Computed values

Cu$_{2}$NiO$_{3}$ (Pmmn, no. 59), (001) facet, top layer Ni, then O and 2 Cu, from the bulk band edges / r2SCAN+U / ionization potential (IP): 4.19 eV
Pb$_{6}$CdTeO$_{10}$ (C222$_{1}$, no. 20), (001) facet, top layer Pb, then a half-occupied layer of O and O, from the bulk band edges / DFT-r2SCAN / ionization potential (IP): 5.47 eV
21R-SiC (R3m), (10-11) surface, ending in C over Si, C, Si and C, from the bulk band edges / DFT-HSE06 / ionization potential (IP): 6.21 eV [observed: SiC (cubic, F-43m): ionisation energy 7 eV (photoemission threshold)]
ordered ZnTe$_{0.8}$S$_{0.2}$ (Imm2, no. 44), (010) facet, top layer Zn, then Te, Te, Zn and ZnS, from the bulk band edges / DFT-HSE06 / ionization potential (IP): 5.42 eV
MgCd7Te8 (F-43m), (210) surface, ending in half a plane of Te over MgCd3, from the bulk band edges / r2SCAN+rVV10 / ionization potential (IP): 6.07 eV
Sn$_{2}$IF$_{3}$ (Cmcm, no. 63), (100) facet, top layer Sn$_{2}$IF$_{3}$, then Sn$_{2}$IF$_{3}$, from the bulk band edges / DFT-r2SCAN / ionization potential (IP): 5.48 eV
EuMoO$_{4}$F (P2$_{1}$/c, no. 14), (001) facet, top layer O, then F (out of OF), O (out of OF) and Mo, from the bulk band edges / DFT-HSE06 / ionization potential (IP): 9.78 eV
KNH$_{2}$SO$_{3}$ (Pbcm, no. 57), (011) facet, top layer H, then N, H (out of HO), O (out of HO), O, S, O and 2 K, from the bulk band edges / DFT-HSE06 / ionization potential (IP): 7.15 eV